Simulation summary

1. missing oxygen atom with 2 added fluorine atoms near the interface of o-Hf₀.₅Zr₀.₅O₂(100) on a-Al₂O₃, 0.7 Å into the a-Al₂O₃ from interface 1: HSE06 (remark: one site in one model; a lower structure may be missing; not checked against measurements) reaction energy for defect passivation by F₂ molecules (negative for exothermic), Fermi level at gap centre of orthorhombic-phase Hf₀.₅Zr₀.₅O₂ -7.01 eV, passivation reaction energy (negative if exothermic) from 2 HF, releasing H2 (Fermi level at mid-gap of orthorhombic Hf0.5Zr0.5O2) -1.20 eV
2. nitrogen dangling bond (two silicon neighbors) with added fluorine close to the interface between Si₃N₄ and (001) silicon, 4.1 Å into the a-Si₃N₄ from interface 2: HSE06 (remark: one site in one model; the site was built around H, so may be tight; a lower structure may be missing; not checked against measurements) passivation reaction energy ΔEr (products minus reactants, F₂ molecules as the atom reservoir, EF at mid-gap of Si) -0.04 eV, passivation energy with HF, releasing 1/2 H₂ (negative if exothermic, Fermi level at Si midgap) 2.87 eV
3. O vacancy plus F close to the interface between amorphous Al₂O₃ and β-phase Ga₂O₃(2̄01), 3.3 Å on the β-Ga₂O₃ side of interface 1: HSE06 (remark: one site in one model; not checked against measurements) passivation reaction energy (negative if exothermic) exchanging atoms with F2 molecules (Fermi level at mid-gap of β-Ga2O3) -4.33 eV, passivation reaction energy (negative if exothermic) from HF, releasing 1/2 H2 (Fermi level at mid-gap of β-Ga2O3) -1.43 eV
4. a Si dangling bond (backed by three O) with added F near the interface of SiO2 on Si(110) (model 2), 3.5 Å into the amorphous SiO2 from interface 1: HSE06 (remark: one site in one model; the site was built around H, so may be tight; a lower structure may be missing; not checked against measurements) passivation reaction energy ΔEr (products minus reactants, F₂ molecules as the atom reservoir, EF at mid-gap of Si) -5.69 eV, passivation energy with HF, releasing 1/2 H₂ (negative if exothermic, Fermi level at Si midgap) -2.78 eV
5. near-interface V_O–F complex for SiO₂ on Si₀.₇₅Ge₀.₂₅(001) pseudomorphically strained to Si, 0.3 Å from interface 1 on the Si₀.₇₅Ge₀.₂₅ side: HISS (remark: one site in one model; not checked against measurements) ΔE_rxn for passivation at EF = (EC + EV)/2 of Si₀.₇₅Ge₀.₂₅ (molecular F₂ reservoir, negative = exothermic) -4.03 eV, passivation reaction energy (negative if exothermic) from HF, releasing 1/2 H₂, Fermi level at mid-gap of Si₀.₇₅Ge₀.₂₅ -0.99 eV